Mg2Ir3Zn3 [Amm2], (010) surface, 11.8 Å film
functional: r2SCAN+SOC
work function: 4.6 eV

(11-20)-oriented LuPtP surface [P-6m2], film 6.1 angstroms in thickness
functional: hybrid DFT (HSE06)
work function: 4.2 eV

(110)-oriented PtAg5 surface [P4/mmm], film 8.0 angstroms in thickness
functional: DFT (r2SCAN)
work function: 4.4 eV

(010)-oriented Ca3PdNi surface [P21/m], film 8.3 angstroms in thickness
functional: optB88-vdW
work function: 2.1 eV

MgIr4 [I4/m], (110) surface, 17.2 Å film
functional: DFT-PBEsol
work function: 5.2 eV

(10-11)-oriented Hf4C3 surface [R-3m], film 5.6 angstroms in thickness
functional: DFT (r2SCAN)
work function: 4.3 eV

TiNb2Mo3 [Amm2], (010) surface, 6.8 Å film
functional: r2SCAN+D3(BJ)
work function: 4.7 eV

(11-20)-oriented Ta3AsP2 surface [P-6m2], film 5.0 angstroms in thickness
functional: DFT (r2SCAN)
work function: 4.5 eV

(110)-oriented Ti4Nb3 surface [I4/mmm], film 6.9 angstroms in thickness
functional: DFT (r2SCAN)
work function: 4.6 eV

(100)-oriented D022 VPd3 surface, film 5.7 angstroms in thickness
functional: BLYP
remark: not the ground state; doubtful
work function: 4.1 eV

(110)-oriented Zr3Mn2Zn surface [P4/mmm], film 6.8 angstroms in thickness
functional: DFT (r2SCAN)
work function: 4.1 eV

RhPd5 [Cmmm], (010) surface, 17.4 Å film
functional: DFT (r2SCAN)
work function: 5.0 eV

(100)-oriented RhNi3 surface [I4/mmm], film 5.3 angstroms in thickness
functional: DFT (r2SCAN)
work function: 4.8 eV

(11-20)-oriented Co2Pt2Ni3 surface [R3m], film 3.9 angstroms in thickness
functional: DFT (r2SCAN)
work function: 4.7 eV

(10-10)-oriented ScAu5 surface [P-62m], film 4.3 angstroms in thickness
functional: hybrid DFT (HSE06)
work function: 4.8 eV

NiSeS, N_S in a sheet, 25% N doping
functional: DFT-PBEsol
work function: 5.1 eV